DFT results

| crystal | symmetry | system | theory | remark | result |
|---|---|---|---|---|---|
| HfZrO4 | No. 7 | vacancy–Ta defect pair (V_Zr–Ta_Hf), polar orthorhombic phase, Hf and Zr in alternate (001) planes, charge -1 | DFT-r2SCAN | such values missed their lab check, which had only other elements | defect-induced change in the 3d binding energy of one zirconium atom 4.0 Å from the center of the defect (initial-state model, relative to the perfect crystal) -0.13 eV; defect-induced change in the 3d binding energy of one zirconium atom 4.6 Å from the center of the defect (initial-state model, relative to the perfect crystal) -0.45 eV; defect-induced change in the 4f binding energy of one hafnium atom 4.6 Å from the center of the defect (initial-state model, relative to the perfect crystal) -0.34 eV; defect-induced change in the 3d binding energy of one zirconium atom 4.8 Å from the center of the defect (initial-state model, relative to the perfect crystal) -0.05 eV; defect-induced change in the 4f binding energy of one hafnium atom 5.6 Å from the center of the defect (initial-state model, relative to the perfect crystal) -0.36 eV |
| monoclinic ZrO2 | No. 14 | F–Nb defect pair (F_i–Nb_Zr), charge 0 | DFT-r2SCAN | such values missed their lab check, which had only other elements | defect-induced change in the 3d binding energy of one zirconium atom 2.0 Å from the center of the defect (initial-state model, relative to the perfect crystal) 0.05 eV; defect-induced change in the 3d binding energy of one zirconium atom 3.9 Å from the center of the defect (initial-state model, relative to the perfect crystal) 0.11 eV; defect-induced change in the 3d binding energy of one zirconium atom 4.6 Å from the center of the defect (initial-state model, relative to the perfect crystal) 0.21 eV |